At the LAK on r2SCAN geometries level, an O atom (bonded to 1 In and 3 Zn; 3.51 Å from the defect) at an O vacancy (charge +2; the missing O was bonded to 4 Zn; nearest metals Zn at 1.9 Å, Zn at 1.9 Å, Zn at 2.1 Å, Zn at 2.3 Å and Zn at 3.4 Å) in amorphous In-Zn oxide (In:Zn = 1:5) (remark: such values missed their lab check; a learned potential made the glass; includes a lasting rearrangement of the glass) shows a ¹⁷O quadrupolar coupling constant C_Q of -3.32 MHz.